First-principles data

monoclinic MgPd$_{2}$ [C2/m] by DFT (r2SCAN) → Pd 4d electron count per atom (filled states) 9.6, normalized first moment of the occupied Pd 4d projected density of states about E$_{F}$ -2.59 eV
orthorhombic RuSiZr [Pnma] by DFT (r2SCAN) (remark: metallic, and in good metals electrons carry most of the heat) → bulk modulus divided by modulus of rigidity 2.12, longitudinal elastic wave velocity (v$_{l}$) 6.44 km s⁻¹, transverse sound velocity 3.46 km s⁻¹, mean sound velocity v$_{m}$ 3.87 km s⁻¹, Debye temperature (Θ$_{D}$) 456 K, minimal lattice thermal conductivity (k$_{min}$) 1.2 W/(m K)
BaLaSi4N7 [P63mc] by DFT (r2SCAN) → electron effective mass 0.46 m_e
orthorhombic Ce$_{2}$Co$_{3}$Si$_{5}$ [Ibam] by DFT (r2SCAN) → slope of ln(magnetic moment) vs. ln(volume) 6.97, bulk modulus under hydrostatic loading 144 GPa
orthorhombic RhS$_{4}$SnZn [Imma] by DFT (r2SCAN) → slope of ln(magnetic moment) vs. ln(volume) 3.67, bulk modulus under hydrostatic loading 84.9 GPa
monoclinic Cu$_{2}$Se$_{4}$Tl$_{2}$U [C2/m] by r2SCAN+rVV10 → net magnetization 0.2 μB/atom
Ti4InAlN2 [P-6m2] by DFT (r2SCAN) → reflectance at a wavelength of 450 nm 52 %, reflectance at a wavelength of 550 nm 53 %, reflectance at a wavelength of 633 nm 50 %, reflectance at a wavelength of 650 nm 50 %
Ca4Al2Si2O11 [C2] by DFT (r2SCAN) → DOS effective mass m$_{d}$* of the conduction band 0.52 m_e, effective density of states in the conduction band at 300 K 9.4e+18 per cm³, CB1–CB2 separation 0.33 eV, valence-band hole effective mass 2.6 m_e, DOS effective mass m*$_{DOS}$ (holes) 11 m_e, effective density of states in the valence band at 300 K 9.5e+20 per cm³
monoclinic Ca$_{4}$I$_{2}$Te$_{3}$ [C2/m] by r2SCAN+rVV10 → effective mass of holes at 6° to the a-axis 0.84 m_e, m$_{h}$* (∥ b) 0.86 m_e, hole effective mass at 6° from the c* axis 3.3 m_e
cubic HoIr [Pm$\bar{3}$m] by DFT (r2SCAN) → interband contribution to ε$_{2}$ at 0.5 eV 133, interband contribution to ε$_{2}$ at 0.75 eV 83, interband contribution to ε$_{2}$ at 1 eV 49, interband contribution to ε$_{2}$ at 1.25 eV 32, interband contribution to ε$_{2}$ at 1.5 eV 21, interband contribution to ε$_{2}$ at 2 eV 11
monoclinic Ag$_{2}$FeMn$_{2}$O$_{12}$P$_{3}$ [C2] by r2SCAN+U → effective density of states in the valence band at 300 K 3.3e+20 per cm³, separation of the two highest valence bands in the VBM spin channel 0.00 eV, absolute energy difference between the majority- and minority-spin VBMs 0.31 eV
monoclinic Cs$_{3}$Pu$_{2}$Se$_{6}$Th [C2/m] by r2SCAN+rVV10 → partial DOS of Th 6d states at E$_{F}$ per eV and Th atom 0.42, partial DOS of Th 5f states at E$_{F}$ per eV and Th atom 0.12, partial DOS of Pu 6d states at E$_{F}$ per eV and Pu atom 0.23, partial DOS of Pu 5f states at E$_{F}$ per eV and Pu atom 3.76, partial DOS of Se 4p states at E$_{F}$ per eV and Se atom 0.035
orthorhombic Cs$_{2}$GaRbSb$_{2}$ [Ibam] by r2SCAN+rVV10 → zz component of the Sb electric-field-gradient tensor in its principal axis system -26.5 ×10²¹ V/m², EFG asymmetry parameter η at the Sb site 0.34, absolute value of the nuclear quadrupole coupling constant of antimony 348 MHz, highest ν$_{NQR}$(Sb) 102 MHz
tetragonal CaLaRh$_{2}$ [P4/mmm] by DFT (r2SCAN) → ħω_p (intraband, unscreened) 4.99 eV, lowest bare plasma energy over all polarisations 3.74 eV, lowest volume plasmon energy E$_{p}$ 10.71 eV, localized surface plasmon resonance quality factor −ε$_{1}$/ε$_{2}$ at 633 nm 0.22, solar absorptance at zero transmittance 42 %, visible light transmission (VLT) through a 10 nm film 32 %
monoclinic BaMn$_{2}$O$_{14}$Si$_{4}$Sr$_{2}$ [C2] by r2SCAN+U → net magnetization 0.3 μB/atom
orthorhombic CuGe$_{2}$Y$_{3}$ [Pnma] by DFT (r2SCAN) → mean Bader effective charge Q$_{B}$ of Y 1.58 e, mean Bader effective charge Q$_{B}$ of Cu -1.02 e, mean Bader effective charge Q$_{B}$ of Ge -1.86 e
rhombohedral Al$_{2}$Te$_{3}$ (aluminum telluride) [R3] by r2SCAN+rVV10 → d$_{NN}$(Al–Te) 2.51 Å
cubic GaMgPdY [F$\bar{4}$3m] by DFT (r2SCAN) → mean Bader effective charge Q$_{B}$ of Y 1.58 e, mean Bader effective charge Q$_{B}$ of Mg 1.54 e, mean Bader effective charge Q$_{B}$ of Pd -1.76 e, mean Bader effective charge Q$_{B}$ of Ga -1.37 e
orthorhombic Sb$_{4}$Sc$_{5}$Te [Immm] by r2SCAN+rVV10 → mean Bader effective charge Q$_{B}$ of Sc 1.58 e, mean Bader effective charge Q$_{B}$ of Sb -1.63 e, mean Bader effective charge Q$_{B}$ of Te -1.36 e
triclinic CsMnS$_{3}$Ti [P$\bar{1}$] by DFT (r2SCAN) → mean Bader effective charge Q$_{B}$ of Cs 0.82 e, mean Bader effective charge Q$_{B}$ of Mn 1.10 e, mean Bader effective charge Q$_{B}$ of Ti 1.71 e, mean Bader effective charge Q$_{B}$ of S -1.21 e
tetragonal Rh$_{2}$TaV [P4/mmm] by DFT (r2SCAN) → maximum spin moment within an atomic sphere 1.03 μ_B
Sr2Pt3ZnGa4 [P-4m2] by DFT (r2SCAN) → plasma frequency 4.83 eV, root mean square (RMS) electron velocity on the Fermi surface 6.26 ×10⁵ m/s, ρλ 13.7 ×10⁻¹⁶ Ω m², min. plasma freq. 3.41 eV, max. plasma freq. 5.40 eV, resistivity–mean free path product along the best axis 10.8 ×10⁻¹⁶ Ω m²
Pt4Cu3Al [I4/mmm] by DFT (r2SCAN) → average volume per atom 14 Å³/atom
tetragonal Ac$_{2}$Be$_{2}$O$_{7}$Si [P$\bar{4}$2$_{1}$m] by DFT (r2SCAN) → electron effective mass 0.45 m_e